Calculated properties

crystal, symmetry, system, theory, phosphorus Bader net charge at the nearest site to the fault plane [e], distance from P on the site closest to the fault plane to its nearest Si neighbor [Å], distance of the P atom from its nominal position when occupying the site nearest the fault plane [Å], "net atomic charge of P from Bader analysis, far from the fault [e]", shortest P–Si bond length far from the fault [Å], off-site shift Δr(P) at a site remote from the fault [Å]
SiC, "F-43m, No. 216", "P on C's site at the intrinsic stacking fault on (111), q = +1", r²SCAN (VASP), -2.1, 2.144, 0.01, -2.0, 2.141, 0.01